Calculated properties

orthorhombic BiSbSe3 in Pnma was studied in AMSET (on r2SCAN's bands), where its electron drift mobility in the photodiode equals 28.2 cm²/(V s) and its mobility μp of holes in the photodiode material equals 6.5 cm²/(V s).